According to DFT-r2SCAN, a B-Ta2O5(100) slab (top layer O, then Ta) has a Δz of surface O (positive away from the slab center) of 0.04 Å.

At the DFT-r2SCAN level, a scheelite-type YVO4(101) slab (top layer Y, then O) shows a Δz of surface Y (positive away from the slab center) of -0.35 Å.

According to r²SCAN+rVV10, the (021) surface of SnS (Cmcm) (ending in S over Sn) has a Δz of surface S (positive away from the slab center) of 0.06 Å.

According to DFT-r2SCAN, a BaMg5Ag2(103) slab (No. 71) (top layer Ag, then BaMg5) has a Δz of surface Ag (positive away from the slab center) of -0.33 Å.